Simulation summary

| Formula | Case | Method | Remark | Si 2p BE shift (reference: mean Si⁰ peak position inside the Si layer) [eV] | Si 2p BE shift due to initial-state effects, relative to the average BE inside the Si [eV] | Final-state (relaxation) component of the Si 2p chemical shift referenced to the mean peak position inside the silicon [eV] |
|---|---|---|---|---|---|---|
| N-incorporated SiO₂ on Si(001) | Si atom (bonded to 2 O at 1.62 to 1.64 Å and 2 N at 1.72 to 1.74 Å; 1.2 Å into the amorphous SiO2 from the interface) in a stack | PBEsol ΔSCF on HSE06 geometries | atoms' shifts narrowly missed their lab check; one small model of the interface; the frozen core made Si's shifts 12% too large in test molecules; includes this model's interface dipole | 2.97 | 1.43 | 1.54 |